PET-OMat-S (machine-learned potential) run on Ru2CoAl3 (P4/mmm) finished: volume = 13.0 Å³/atom